crystal; space group; case; method; remark; pair association energy (negative favors association) [eV]
triclinic Ag9AuSn4; P-1; small pair separation; r2SCAN+SOC; doubtful: it includes the strain energy of another functional's geometry; 0.047